Calculations on InMe3 adsorbed on bare Si(100), with buckled dimers (p(2×2)) (coverage 0.85 per nm², intact) with r²SCAN+rVV10 (remark: at best metastable, as a reacted form is lower in r2SCAN+rVV10) yield a deformation energy of the surface of 0.17 eV, a deformation energy of the adsorbate of 0.15 eV, an interaction energy of the deformed adsorbate and surface of -1.03 eV and a nonlocal dispersion term of the adsorption energy of -0.34 eV.

With ωB97M-V/C-PCM//B3LYP-D4, we obtain for water-induced Si–C bond rupture facilitated by aqueous NH3 in the organosilicate low-k model compound Si(OSiH3)3-CH3 (3 further explicit waters, etchant at 1 mol/L, associative path) (remark: this method missed its lab check; the change with temperature is unreliable) a log10 of the Eyring rate per bond in s⁻¹ (80 °C, 1 mol/L of etchant) of -14.8.

With DFT-LDA, we obtain for Pca2₁ ZrO2 with 6.25% Si on the cation sites ((001) film at -3% biaxial strain, one quasi-random Zr30Si2O64 cell, single domain, axis 1 the long one and 3 along the polarization as counted from fluorite) (remark: not checked against measurements) an elastic constant C44 of 86 GPa, an elastic constant C55 of 99 GPa and an elastic constant C66 of 139 GPa.

With B3LYP-D4/C-PCM, we obtain for the first intermediate in the aqueous cleavage of the Si-F bond of Si(OSiH3)(OH)2-F (a cluster model of fluorinated SiO2) by acid hydrolysis with H3O⁺ (3 further explicit waters, etchant at 1 mol/L, associative path; at this point: adduct) a Si-F distance (bond to the leaving group) of 1.689 Å.

With optB88-vdW//rev-vdW-DF2, we obtain for the reaction W(N(CH3)2)* → W(CH3NCH2)* + H* on Si-terminated tetragonal WSi2(112) (remark: this method puts whole depositions too far uphill) a reaction energy (each species adsorbed separately) of -0.13 eV.

Calculations on the reaction Hf(NMe2)4 → Hf(NMe2)3* + NMe2* (Hf(NMe2)4 = tetrakis(dimethylamido)hafnium) at a full inhibitor layer of CF3COOH (bound by CF3COOH → C2O2F3* + ½ H2; 6.3 per nm²) on Ru (0001), bare (1.57 nm² cell) with optB88-vdW//r²SCAN+rVV10 (remark: not checked against measurements; from a constrained structure, not a true saddle; its electronic state is in doubt; the adsorbed precursor is ionized, so this holds only at about one per cell; the inhibitors move aside, over an unknown barrier) yield an activation barrier (from the adsorbed state) of 6.41 eV.

Calculations on an O atom (of a hydroxyl; neighbours Zn at 1.97 Å (which has 5 O), In at 2.13 Å (6 O); H at 0.984 Å; 0.98 Å from the defect) at interstitial H (charge +1; as a hydroxyl; nearest metals Zn at 2.3 Å, In at 2.6 Å, Ga at 2.6 Å, Zn at 2.7 Å and In at 3.0 Å) in amorphous InGaZnO4 cooled from the melt at 270 K/ps with r²SCAN with a full core hole (remark: such values missed their lab check; a learned potential made the glass) yield a shift of the onset of the O K-edge absorption (relative to the same atom without the defect) of 1.37 eV and a shift of the centroid of the O K-edge absorption (relative to the same atom without the defect) of 0.98 eV.

With harmonic transition-state theory on rev-vdW-DF2, we obtain for the formation of cyclo[CH2CH2CH2CH2CH2CH2CHCH]* and H* from cyclo[CH2CH2CH2CH2CH2CH2CH2CH]* on the Si termination of IrSi(011) (lattice constants b < a < c) (remark: this method missed its lab check on barriers) a log10 of the forward rate constant in s⁻¹ (200 °C) of 4.4, a log10 of the forward rate constant in s⁻¹ (300 °C) of 6.0, a log10 of the forward rate constant in s⁻¹ (400 °C) of 7.1 and a log10 of the backward rate constant in s⁻¹ (300 °C, per site at unit coverages) of 7.3.